First-principles data

1. SrSb2SnO6 (space group R3, #146), +4.5% [0001] uniaxial strain, lateral dimensions fixed: HSE12 calculated band gap 4.74 eV
2. SrLa2SnO6 (space group R3, #146), at a pressure of 4 GPa: LDA mean electronic relative permittivity 4.383, long-wavelength refractive index (mean over directions) 2.094, birefringence (extraordinary less ordinary index) -0.077
3. Ga4B2As3Sb3 (space group P3m1, #156): LDA lowest optical phonon at the zone centre (negative if imaginary) 33.96 cm⁻¹
4. ScAgCuIn (space group F-43m, #216), (001)-plane biaxial strain: +1%: HISS calculated band gap 0.00 eV
5. KCl2 (space group I4/mmm, #139), using the RbCl2 cell parameters: r²SCAN lowest optical phonon at the zone centre (negative if imaginary) 27.40 cm⁻¹
6. NaCaBi (space group F-43m, #216): GGA-PBEsol (remark: without LO-TO splitting) highest zone-center phonon 170 cm⁻¹
7. HfZrW2V4Ge4 (space group I4mm, #107): HISS density of states within about 0.4 eV of the Fermi level 0.322 states/eV per atom
8. In3Al2P5 (space group I-4m2), +1% biaxial strain in the (001) plane: PET-OMat-S (machine-learned potential) energy relative to the unstrained cell 1.439 meV/atom, mean in-plane stress, positive in tension 0.938 GPa